Relaxed structures from a DFT study of these cases:
- N on C's site with added H near the interface of nitrided SiO2 on the polar faces of 4H-SiC
- N on C's site near the interface of nitrided SiO2 on the polar faces of 4H-SiC

They can include metastable forms and reference structures, such as a clean host or a free molecule. Learned potentials proposed many of the starting structures, and made any amorphous part.

A periodic cell (C82H3N14O62Si122, charge +1), relaxed in HSE06:
283
Lattice="11.0972 0 0 -0.4268 11.089 0 -0.4669 -0.38 26.8402" pbc="T T T"
C 7.99 0.699 0.562
C 2.032 2.06 0.731
C 3.289 7.29 0.705
C 0.205 7.943 0.695
C 10.131 2.938 0.821
C 6.338 6.516 0.765
C 1.215 5.058 0.887
N 8.374 8.785 0.913
N 5.406 9.565 0.894
N 10.545 10.969 0.922
N 5.008 1.376 0.951
N 7.096 3.607 0.997
N 4.195 4.283 0.999
N 9.248 5.822 1.034
N 2.451 10.248 0.966
Si 9.731 1.132 1.326
Si 5.027 7.853 1.302
Si 1.992 8.548 1.347
Si 10.047 9.286 1.312
Si 7.104 10.007 1.274
Si 1.579 0.323 1.376
Si 6.683 1.901 1.369
Si 3.761 2.588 1.382
Si 0.767 3.33 1.443
Si 2.947 5.516 1.442
Si 8.047 7.075 1.421
Si 4.14 10.757 1.383
Si 8.776 4.134 1.451
Si 5.843 4.777 1.454
Si -0.161 6.248 1.484
C 9.684 1.132 3.231
C 4.993 7.772 3.217
C 1.992 8.496 3.245
C 10.126 9.237 3.226
C 7.129 10.028 3.204
C 1.579 0.378 3.267
C 6.711 1.855 3.261
C 3.713 2.59 3.278
C 0.747 3.332 3.311
C 8.832 4.086 3.319
C 5.856 4.828 3.32
C 2.882 5.564 3.312
C -0.12 6.287 3.336
C 7.978 7.056 3.296
C 4.142 10.732 3.27
Si 6.276 0.139 3.89
Si 3.287 0.869 3.902
Si 0.3 1.603 3.895
Si 8.407 2.351 3.9
Si 5.427 3.088 3.908
Si 2.454 3.829 3.923
Si 10.547 4.559 3.933
Si 7.557 5.328 3.932
Si 4.583 6.063 3.916
Si 1.59 6.786 3.918
Si 9.688 7.537 3.915
Si 6.698 8.297 3.871
Si 3.709 9.004 3.874
Si 0.722 9.737 3.882
Si 8.838 10.485 3.855
C 6.275 0.137 5.793
C 3.289 0.873 5.799
C 0.3 1.606 5.79
C 8.411 2.349 5.795
C 5.432 3.092 5.799
C 2.447 3.834 5.809
C 10.548 4.568 5.815
C 7.556 5.324 5.814
C 4.579 6.062 5.805
C 1.587 6.79 5.81
C 9.686 7.536 5.804
C 6.693 8.282 5.782
C 3.709 9.003 5.785
C 0.726 9.735 5.783
C 8.836 10.478 5.765
Si 1.581 0.369 6.399
Si 9.689 1.108 6.394
Si 6.706 1.859 6.417
Si 3.728 2.6 6.412
Si 0.735 3.334 6.41
Si 8.832 4.083 6.407
Si 5.851 4.822 6.422
Si 2.875 5.563 6.417
Si -0.13 6.304 6.411
Si 7.977 7.049 6.418
Si 4.992 7.783 6.419
Si 2.006 8.512 6.421
Si 10.117 9.257 6.412
Si 7.128 9.998 6.406
Si 4.14 10.728 6.413
C 1.583 0.364 8.286
C 9.688 1.104 8.277
C 6.705 1.862 8.311
C 3.732 2.604 8.295
C 0.735 3.336 8.297
C 8.825 4.089 8.284
C 5.846 4.821 8.315
C 2.876 5.564 8.303
C -0.135 6.31 8.295
C 7.979 7.045 8.316
C 4.989 7.777 8.318
C 2.004 8.512 8.327
C 10.119 9.259 8.313
C 7.125 9.995 8.305
C 4.137 10.727 8.318
Si -0.119 -0.104 8.929
Si 7.985 0.63 8.93
Si 4.996 1.368 8.934
Si 2.034 2.079 8.882
Si 10.09 2.838 8.862
Si 7.129 3.593 8.932
Si 4.144 4.327 8.944
Si 1.161 5.094 8.885
Si 9.264 5.804 8.928
Si 6.27 6.545 8.939
Si 0.292 8.022 8.946
Si 8.409 8.772 8.934
Si 5.42 9.496 8.94
Si 2.428 10.235 8.948
Si 3.284 7.281 8.951
C 2.045 2.067 10.748
C 10.082 2.836 10.714
C -0.111 -0.095 10.838
C 7.986 0.635 10.83
C 4.989 1.369 10.834
C 7.136 3.599 10.831
C 1.162 5.107 10.751
C 9.269 5.803 10.835
C 6.271 6.545 10.838
C 8.412 8.78 10.831
C 5.412 9.485 10.845
C 4.144 4.331 10.858
C 3.272 7.275 10.879
C 0.282 8.02 10.878
C 2.42 10.225 10.88
Si 0.728 3.332 11.137
Si 9.705 1.146 11.429
Si 6.698 1.875 11.435
Si 8.863 4.064 11.433
Si 7.986 7.049 11.428
Si 7.119 10.002 11.446
Si 4.144 10.731 11.448
Si 1.584 0.4 11.491
Si 3.702 2.603 11.457
Si 5.863 4.822 11.475
Si 2.84 5.536 11.48
Si -0.125 6.271 11.478
Si 4.989 7.753 11.48
Si 1.982 8.498 11.456
Si 10.11 9.286 11.462
C 0.733 3.324 12.864
C 9.726 1.17 13.331
C 6.677 1.884 13.306
C 7.988 7.061 13.295
N 1.969 8.495 13.35
C 7.108 10.008 13.335
C 4.122 10.706 13.341
C 3.684 2.619 13.369
C 8.902 4.053 13.355
C 5.901 4.833 13.391
C 2.82 5.519 13.421
C -0.126 6.267 13.434
C 4.946 7.72 13.404
C 10.122 9.307 13.373
C 1.6 0.403 13.483
Si 6.255 0.162 13.945
Si 0.352 1.836 13.889
Si 8.403 2.357 13.924
Si 2.204 3.733 13.884
Si -0.376 4.374 13.896
Si 7.659 5.332 13.921
Si 3.692 8.989 13.904
Si 8.8 10.559 13.942
Si 3.336 0.897 14.005
Si 5.42 3.129 13.993
Si 9.663 7.584 13.953
Si 6.691 8.269 13.965
Si 4.552 5.955 14.059
Si 1.552 6.693 14.094
Si 0.697 9.759 14.06
C 0.733 3.296 15.181
H 6.689 8.259 15.444
O 7.951 5.46 15.53
O 3.421 8.926 15.492
O 3.643 0.966 15.622
O 8.388 2.186 15.559
O 8.548 10.737 15.572
N 6.296 0.411 15.682
N 5.373 3.107 15.75
O 4.537 5.67 15.692
N 9.493 7.784 15.66
N 1.628 6.798 15.844
N 0.734 9.406 15.768
Si 7.919 0.753 16.192
Si 5.057 1.471 16.293
H 0.716 3.268 16.269
Si 2.109 8.432 16.3
Si 8.975 6.329 16.429
Si 5.014 4.497 16.741
O 10.352 5.458 16.683
Si -0.632 8.783 16.68
Si 0.6 6.256 17.176
O 6.128 5.189 17.699
O 8.218 6.787 17.745
O 0.054 7.703 17.687
O 7.908 0.864 17.765
O 3.93 3.931 17.842
O 2.604 8.449 17.803
O 9.81 9.719 17.809
O 4.9 1.519 17.903
Si 6.876 6.355 18.53
O 1.15 5.664 18.595
O 5.956 7.676 18.7
O 0.269 0.679 18.84
Si 3.997 2.585 18.761
O 2.512 1.99 18.951
Si 10.019 10.483 19.221
Si 7.618 0.371 19.27
O 6.016 10.34 19.306
O 2.054 10.427 19.349
Si 2.463 8.866 19.351
Si 1.716 0.751 19.571
Si 5.53 8.843 19.744
O 8.563 10.8 19.757
O 7.449 5.807 19.924
Si 0.681 6.376 20.028
O 3.938 8.783 19.979
O 7.428 1.716 20.133
O 10.145 6.204 20.109
O 1.422 7.84 20.057
O 4.619 2.779 20.225
O -0.37 9.833 20.561
O 8.928 3.879 20.845
Si 8.81 5.505 20.75
O 6.212 8.469 21.146
O 1.431 0.873 21.169
Si 7.921 2.699 21.334
O 1.195 5.677 21.395
Si 5.131 2.607 21.748
Si 0.214 10.694 21.835
O 6.549 3.38 21.879
O 5.45 1.073 22.174
O 8.574 6.108 22.218
O 7.62 10.417 22.158
O 8.643 1.835 22.498
Si 6.621 9.209 22.506
O 10.53 0.07 22.77
O 3.997 3.117 22.758
O 1.263 9.928 22.802
Si 8.973 0.333 23.006
Si 1.299 5.78 23.003
O 5.342 9.816 23.271
O 7.356 8.149 23.428
O 1.847 4.366 23.521
Si 7.739 6.597 23.491
O 2.343 6.918 23.461
Si 5.294 0.237 23.552
O 6.405 5.703 23.685
O -0.087 6.107 23.753
O 3.734 0.214 23.879
Si 3.192 3.663 24.036
Si 2.04 10.363 24.164
O 8.62 0.015 24.569
O 4.587 7.318 24.689
O 6.145 0.869 24.797
O 4.2 4.685 24.779
Si 5.296 5.866 24.837
O 8.648 6.533 24.804
Si 2.993 7.526 24.799
O 2.561 9.056 24.931
O 1.518 0.143 25.133
O 2.648 2.546 25.073
Si 10.131 6.046 25.11
O -0.046 2.168 25.233
O 8.281 2.361 25.37
Si 7.608 0.864 25.524
O 9.98 4.471 25.493
Si 1.432 1.661 25.691
Si 9.74 2.911 25.843
O 2.545 6.718 26.142
O -0.295 7.137 26.145
O 6.107 5.874 26.227
H 0.787 4.682 26.638

A periodic cell (C82H3N14O62Si122, net moment 1 μB), relaxed in HSE06:
283
Lattice="11.0972 0 0 -0.4268 11.089 0 -0.4669 -0.38 26.8402" pbc="T T T"
C 7.993 0.698 0.56
C 2.035 2.058 0.73
C 3.292 7.288 0.703
C 0.208 7.94 0.692
C 10.134 2.936 0.819
C 6.34 6.514 0.763
N 5.011 1.373 0.949
C 1.218 5.055 0.884
N 8.378 8.783 0.91
N 5.41 9.562 0.892
N 10.549 10.966 0.919
N 7.1 3.604 0.994
N 4.199 4.28 0.995
N 9.251 5.819 1.029
N 2.455 10.245 0.963
Si 9.735 1.13 1.327
Si 5.03 7.851 1.304
Si 1.996 8.546 1.347
Si 10.05 9.283 1.314
Si 7.108 10.004 1.276
Si 1.582 0.32 1.378
Si 6.686 1.898 1.371
Si 3.765 2.585 1.384
Si 0.77 3.328 1.444
Si 2.95 5.513 1.442
Si 8.05 7.072 1.421
Si 4.144 10.754 1.385
Si 8.779 4.132 1.453
Si 5.847 4.774 1.454
Si -0.157 6.245 1.484
C 9.688 1.129 3.229
C 4.997 7.769 3.214
C 1.996 8.492 3.242
C 10.131 9.234 3.224
C 7.134 10.026 3.201
C 1.583 0.374 3.265
C 6.715 1.851 3.259
C 3.718 2.587 3.276
C 0.75 3.329 3.308
C 8.836 4.083 3.317
C 5.861 4.825 3.317
C 2.887 5.561 3.308
C -0.116 6.284 3.333
C 7.982 7.053 3.293
C 4.146 10.729 3.268
Si 6.281 0.136 3.893
Si 3.291 0.865 3.905
Si 0.305 1.6 3.898
Si 8.412 2.348 3.903
Si 5.432 3.085 3.91
Si 2.459 3.825 3.924
Si 10.552 4.557 3.935
Si 7.561 5.325 3.934
Si 4.588 6.059 3.917
Si 1.595 6.783 3.919
Si 9.693 7.534 3.917
Si 6.703 8.294 3.872
Si 3.713 9.001 3.877
Si 0.726 9.734 3.886
Si 8.843 10.482 3.859
C 6.279 0.133 5.791
C 3.294 0.868 5.797
C 0.305 1.601 5.788
C 8.417 2.346 5.793
C 5.437 3.089 5.796
C 2.453 3.829 5.804
C 10.554 4.566 5.812
C 7.562 5.321 5.811
C 4.585 6.059 5.8
C 1.592 6.786 5.806
C 9.693 7.533 5.802
C 6.7 8.278 5.777
C 3.715 8.998 5.781
C 0.732 9.731 5.782
C 8.842 10.474 5.763
Si 1.586 0.364 6.406
Si 9.695 1.104 6.4
Si 6.711 1.855 6.421
Si 3.732 2.595 6.415
Si 0.741 3.33 6.412
Si 8.838 4.08 6.411
Si 5.857 4.819 6.425
Si 2.881 5.558 6.417
Si -0.123 6.302 6.417
Si 7.983 7.047 6.423
Si 5 7.779 6.42
Si 2.013 8.508 6.426
Si 10.123 9.253 6.42
Si 7.134 9.994 6.41
Si 4.144 10.723 6.419
C 1.59 0.358 8.287
C 9.694 1.1 8.277
C 6.709 1.859 8.308
C 3.737 2.599 8.29
C 0.741 3.333 8.29
C 8.832 4.087 8.281
C 5.854 4.818 8.311
C 2.884 5.556 8.293
C -0.127 6.309 8.294
C 7.987 7.043 8.314
C 5 7.773 8.309
C 2.013 8.504 8.322
C 10.127 9.256 8.315
C 7.132 9.99 8.302
C 4.141 10.72 8.317
Si -0.113 -0.108 8.941
Si 7.989 0.625 8.933
Si 5 1.362 8.937
Si 2.038 2.075 8.887
Si 10.097 2.836 8.864
Si 7.136 3.589 8.936
Si 4.15 4.322 8.945
Si 1.17 5.092 8.888
Si 9.273 5.803 8.933
Si 6.28 6.543 8.943
Si 8.418 8.771 8.943
Si 5.426 9.49 8.945
Si 3.297 7.271 8.951
Si 0.304 8.021 8.961
Si 2.432 10.223 8.963
C 2.047 2.064 10.746
C 10.087 2.837 10.709
C 1.171 5.106 10.746
C -0.108 -0.094 10.844
C 7.986 0.631 10.825
C 4.991 1.361 10.828
C 7.143 3.595 10.829
C 9.277 5.803 10.832
C 6.286 6.541 10.837
C 8.421 8.782 10.834
C 5.417 9.479 10.842
C 4.154 4.322 10.851
C 3.292 7.259 10.851
C 0.297 8.02 10.881
C 2.421 10.206 10.884
Si 0.732 3.333 11.144
Si 9.702 1.149 11.432
Si 6.699 1.87 11.436
Si 8.871 4.065 11.436
Si 7.999 7.052 11.436
Si 1.593 0.391 11.502
Si 3.705 2.596 11.456
Si 5.871 4.819 11.475
Si 2.853 5.531 11.481
Si -0.116 6.276 11.483
Si 4.996 7.744 11.484
Si 2.004 8.467 11.502
Si 10.125 9.286 11.485
Si 7.12 10.001 11.455
Si 4.139 10.722 11.451
C 0.724 3.345 12.867
C 9.705 1.193 13.319
C 6.668 1.883 13.303
C 8.007 7.069 13.3
N 2.096 8.339 13.29
C 7.09 10.02 13.338
C 4.105 10.694 13.334
C 3.689 2.616 13.361
C 8.905 4.064 13.355
C 5.91 4.832 13.389
C 2.832 5.492 13.421
C -0.111 6.284 13.428
C 4.975 7.716 13.406
C 10.078 9.324 13.376
C 1.603 0.481 13.455
Si 6.228 0.155 13.938
Si 0.333 1.857 13.905
Si 8.392 2.367 13.916
Si 2.208 3.731 13.876
Si -0.367 4.403 13.892
Si 7.666 5.341 13.915
Si 3.662 8.953 13.875
Si 3.33 0.895 13.985
Si 5.416 3.131 13.983
Si 4.557 5.958 14.047
Si 1.593 6.742 14.038
Si 9.687 7.604 13.954
Si 6.701 8.273 13.963
Si 8.783 10.581 13.963
Si 0.318 10.187 14.348
C 0.735 3.316 15.181
H 6.707 8.261 15.443
O 7.952 5.457 15.53
O 3.413 8.957 15.477
O 3.607 0.977 15.613
O 8.358 2.196 15.554
O 8.464 10.73 15.59
N 6.254 0.423 15.678
N 5.351 3.112 15.745
O 4.545 5.682 15.69
N 9.506 7.782 15.671
N 1.612 6.838 15.817
N 0.705 9.464 15.882
Si 7.87 0.771 16.187
Si 5.019 1.477 16.279
H 0.722 3.289 16.269
Si 2.099 8.465 16.27
Si 8.988 6.32 16.418
Si 5.004 4.502 16.73
O 10.366 5.451 16.673
Si 10.443 8.77 16.734
Si 0.612 6.266 17.149
O 6.119 5.182 17.704
O 8.232 6.76 17.746
O 0.034 7.679 17.724
O 7.869 0.894 17.765
O 3.918 3.942 17.84
O 2.595 8.452 17.785
O 4.871 1.521 17.895
O 9.726 9.666 17.866
Si 6.883 6.346 18.518
O 1.164 5.66 18.576
Si 3.979 2.592 18.75
O 5.978 7.677 18.693
O 0.278 0.638 18.811
O 2.495 1.994 18.952
Si 9.995 10.48 19.23
Si 7.602 0.398 19.266
Si 2.468 8.858 19.329
O 6.027 10.339 19.314
O 2.07 10.422 19.372
Si 1.714 0.739 19.557
Si 5.537 8.839 19.733
O 8.992 -0.203 19.782
O 7.446 5.805 19.924
Si 0.687 6.374 20.001
O 3.946 8.769 19.959
O 7.381 1.736 20.137
O 10.149 6.192 20.106
O 1.431 7.837 20.053
O 4.601 2.783 20.22
O -0.396 9.829 20.574
Si 8.809 5.505 20.742
O 8.918 3.877 20.853
O 6.206 8.464 21.145
O 1.408 0.877 21.154
Si 7.899 2.707 21.334
O 1.196 5.678 21.38
Si 5.117 2.61 21.738
Si 0.202 10.7 21.831
O 6.53 3.391 21.886
O 5.442 1.077 22.172
O 8.573 6.113 22.212
O 7.624 10.406 22.158
O 8.618 1.833 22.495
Si 6.616 9.204 22.502
O 10.526 0.085 22.776
O 3.982 3.114 22.752
O 1.255 9.938 22.799
Si 8.965 0.334 23.002
Si 1.294 5.782 22.986
O 5.341 9.821 23.268
O 7.345 8.144 23.43
Si 5.292 0.242 23.549
O 1.84 4.37 23.516
Si 7.738 6.595 23.486
O 2.338 6.919 23.454
O 6.406 5.698 23.684
O -0.09 6.109 23.744
O 3.732 0.215 23.881
Si 3.184 3.665 24.03
Si 2.036 10.365 24.16
O 8.614 0.015 24.566
O 4.584 7.316 24.676
O 6.143 0.873 24.795
O 4.196 4.685 24.77
Si 5.293 5.865 24.832
O 8.649 6.531 24.799
Si 2.99 7.524 24.792
O 2.557 9.055 24.921
O 1.519 0.143 25.134
O 2.642 2.549 25.07
Si 10.133 6.046 25.104
O -0.046 2.166 25.232
O 8.282 2.361 25.368
Si 7.606 0.865 25.524
O 9.983 4.469 25.485
Si 1.432 1.66 25.693
Si 9.741 2.911 25.843
O 2.549 6.719 26.138
O -0.293 7.136 26.139
O 6.102 5.875 26.223
H 0.79 4.68 26.635

A periodic cell (C82H3N14O62Si122, charge -1), relaxed in HSE06:
283
Lattice="11.0972 0 0 -0.4268 11.089 0 -0.4669 -0.38 26.8402" pbc="T T T"
C 7.994 0.696 0.558
C 2.037 2.057 0.728
C 3.294 7.287 0.701
C 0.21 7.938 0.69
C 10.136 2.935 0.817
C 6.341 6.512 0.761
N 5.013 1.371 0.945
C 1.22 5.053 0.88
N 8.38 8.781 0.907
N 5.412 9.56 0.888
N 10.551 10.964 0.916
N 7.102 3.602 0.991
N 4.201 4.279 0.991
N 9.253 5.817 1.025
N 2.457 10.243 0.96
Si 9.737 1.128 1.328
Si 5.032 7.849 1.306
Si 1.998 8.544 1.348
Si 10.053 9.281 1.315
Si 7.11 10.002 1.277
Si 1.585 0.318 1.379
Si 6.689 1.897 1.372
Si 3.768 2.583 1.385
Si 0.772 3.327 1.444
Si 2.952 5.511 1.442
Si 8.052 7.07 1.421
Si 4.146 10.752 1.386
Si 8.781 4.131 1.454
Si 5.849 4.772 1.454
Si -0.155 6.244 1.484
C 9.691 1.127 3.225
C 5 7.767 3.212
C 1.998 8.49 3.24
C 10.133 9.232 3.221
C 7.136 10.024 3.198
C 1.585 0.373 3.261
C 6.718 1.85 3.256
C 3.72 2.585 3.272
C 0.753 3.328 3.305
C 8.838 4.082 3.314
C 5.863 4.823 3.314
C 2.889 5.559 3.304
C -0.114 6.282 3.329
C 7.985 7.051 3.29
C 4.149 10.727 3.265
Si 6.284 0.134 3.894
Si 3.294 0.863 3.907
Si 0.308 1.598 3.899
Si 8.415 2.346 3.905
Si 5.434 3.084 3.912
Si 2.461 3.823 3.925
Si 10.555 4.556 3.937
Si 7.564 5.324 3.936
Si 4.59 6.057 3.919
Si 1.597 6.78 3.921
Si 9.696 7.532 3.92
Si 6.706 8.292 3.874
Si 3.716 8.999 3.879
Si 0.729 9.732 3.888
Si 8.846 10.48 3.861
C 6.283 0.13 5.788
C 3.297 0.865 5.793
C 0.309 1.599 5.784
C 8.42 2.344 5.79
C 5.44 3.087 5.792
C 2.456 3.827 5.799
C 10.557 4.564 5.809
C 7.565 5.32 5.809
C 4.588 6.056 5.798
C 1.595 6.783 5.803
C 9.697 7.531 5.8
C 6.704 8.276 5.773
C 3.718 8.995 5.778
C 0.735 9.728 5.779
C 8.845 10.472 5.76
Si 1.589 0.362 6.411
Si 9.698 1.102 6.404
Si 6.714 1.853 6.423
Si 3.735 2.593 6.417
Si 0.744 3.329 6.414
Si 8.841 4.079 6.414
Si 5.86 4.817 6.429
Si 2.883 5.554 6.421
Si -0.119 6.299 6.424
Si 7.988 7.045 6.429
Si 5.004 7.777 6.424
Si 2.015 8.504 6.43
Si 10.127 9.251 6.426
Si 7.137 9.991 6.413
Si 4.148 10.72 6.422
C 1.594 0.355 8.284
C 9.697 1.098 8.274
C 6.712 1.857 8.303
C 3.74 2.596 8.286
C 0.744 3.331 8.283
C 8.835 4.086 8.278
C 5.858 4.816 8.309
C 2.887 5.551 8.29
C -0.122 6.306 8.296
C 7.993 7.043 8.314
C 5.005 7.769 8.305
C 2.017 8.498 8.318
C 10.132 9.254 8.313
C 7.136 9.986 8.297
C 4.145 10.717 8.311
Si 7.991 0.622 8.934
Si 5.002 1.358 8.938
Si 2.04 2.074 8.892
Si 10.102 2.835 8.867
Si 7.141 3.587 8.939
Si 4.154 4.319 8.949
Si 1.173 5.085 8.898
Si 9.278 5.802 8.94
Si 6.286 6.541 8.948
Si 5.431 9.487 8.949
Si -0.109 -0.11 8.951
Si 3.302 7.266 8.953
Si 0.308 8.019 8.973
Si 8.425 8.771 8.954
Si 2.436 10.217 8.966
C 2.049 2.063 10.74
C 10.089 2.839 10.703
C -0.104 -0.091 10.842
C 7.983 0.628 10.814
C 4.992 1.357 10.822
C 7.147 3.593 10.827
C 4.16 4.318 10.848
C 1.174 5.096 10.753
C 9.282 5.803 10.833
C 6.295 6.54 10.837
C 3.3 7.248 10.841
C 8.431 8.786 10.839
C 5.423 9.476 10.839
C 0.302 8.019 10.883
C 2.426 10.195 10.872
Si 0.733 3.32 11.17
Si 9.697 1.153 11.433
Si 6.699 1.866 11.436
Si 8.877 4.064 11.442
Si 8.01 7.057 11.444
Si 4.139 10.715 11.45
Si 1.602 0.385 11.515
Si 3.704 2.592 11.457
Si 5.876 4.818 11.477
Si 2.857 5.523 11.488
Si -0.111 6.275 11.495
Si 5.001 7.74 11.486
Si 2.013 8.457 11.508
Si 10.139 9.296 11.521
Si 7.127 10.002 11.465
C 0.709 3.309 12.889
C 9.674 1.21 13.291
C 6.659 1.884 13.3
C 8.022 7.078 13.306
N 2.136 8.291 13.268
C 7.095 10.027 13.342
C 4.106 10.687 13.327
C 1.626 0.481 13.412
C 3.695 2.613 13.355
C 8.904 4.069 13.356
C 5.916 4.834 13.388
C 2.835 5.472 13.423
C -0.106 6.283 13.43
C 4.988 7.713 13.403
C 10.097 9.354 13.398
Si 6.223 0.152 13.932
Si 8.386 2.369 13.903
Si 2.197 3.707 13.879
Si -0.361 4.388 13.897
Si 7.675 5.351 13.914
Si 3.662 8.944 13.866
Si 3.317 0.888 13.962
Si 0.313 1.782 13.979
Si 5.41 3.131 13.974
Si 4.558 5.957 14.041
Si 1.601 6.737 14.028
Si 9.712 7.638 13.956
Si 6.712 8.281 13.96
Si 8.805 10.603 13.994
Si 0.182 10.426 14.52
C 0.743 3.319 15.2
H 6.711 8.26 15.441
O 8.335 2.203 15.546
O 7.952 5.464 15.533
O 3.419 8.952 15.47
O 3.577 0.979 15.6
O 8.383 10.716 15.608
N 6.221 0.433 15.673
N 5.33 3.116 15.741
O 4.552 5.694 15.69
N 9.522 7.785 15.682
N 1.611 6.84 15.813
N 0.715 9.48 15.926
Si 7.832 0.786 16.181
Si 4.985 1.48 16.262
H 0.74 3.316 16.289
Si 2.094 8.476 16.255
Si 8.995 6.325 16.413
Si 4.996 4.506 16.721
O 10.364 5.448 16.685
Si -0.636 8.771 16.746
Si 0.616 6.265 17.138
O 6.112 5.177 17.708
O 8.234 6.754 17.747
O 0.035 7.667 17.743
O 7.831 0.927 17.765
O 3.91 3.952 17.842
O 2.608 8.437 17.776
O 4.843 1.521 17.884
O 9.709 9.644 17.885
Si 6.883 6.343 18.507
O 1.169 5.654 18.573
Si 3.967 2.598 18.739
O 5.978 7.676 18.693
O 0.274 0.634 18.81
O 2.484 2.002 18.961
Si 9.985 10.48 19.225
Si 7.592 0.412 19.256
Si 2.47 8.855 19.31
O 6.029 10.34 19.32
O 2.067 10.419 19.366
Si 1.711 0.735 19.547
Si 5.535 8.839 19.726
O 8.99 -0.169 19.777
O 7.441 5.806 19.922
Si 0.687 6.379 19.983
O 3.945 8.774 19.957
O 7.361 1.74 20.146
O 10.149 6.193 20.107
O 1.435 7.839 20.054
O 4.596 2.783 20.213
O -0.414 9.831 20.579
Si 8.806 5.508 20.734
O 8.911 3.88 20.857
O 1.409 0.872 21.149
O 6.201 8.463 21.144
Si 7.889 2.711 21.334
O 1.192 5.683 21.372
Si 5.111 2.611 21.727
Si 0.196 10.701 21.825
O 6.521 3.395 21.891
O 5.436 1.08 22.171
O 8.572 6.115 22.207
O 7.631 10.402 22.155
O 8.608 1.836 22.497
Si 6.616 9.205 22.496
O 3.975 3.112 22.745
O 10.526 0.098 22.777
O 1.246 9.939 22.8
Si 8.963 0.338 22.997
Si 1.29 5.785 22.975
O 5.346 9.826 23.267
O 7.341 8.145 23.429
Si 5.292 0.244 23.547
O 1.836 4.373 23.51
Si 7.738 6.596 23.48
O 2.335 6.918 23.451
O 6.406 5.699 23.682
O -0.091 6.11 23.74
O 3.732 0.212 23.879
Si 3.179 3.666 24.022
Si 2.033 10.365 24.155
O 8.611 0.016 24.562
O 4.582 7.316 24.668
O 6.142 0.876 24.794
O 4.194 4.686 24.761
Si 5.292 5.866 24.828
O 8.648 6.531 24.794
Si 2.988 7.524 24.788
O 2.554 9.054 24.916
O 1.519 0.144 25.132
O 2.639 2.552 25.064
Si 10.132 6.045 25.1
O -0.046 2.166 25.231
O 8.283 2.361 25.366
Si 7.606 0.864 25.524
O 9.982 4.468 25.48
Si 1.432 1.661 25.693
Si 9.741 2.91 25.843
O 2.552 6.719 26.135
O -0.293 7.135 26.135
O 6.098 5.876 26.218
H 0.792 4.679 26.631
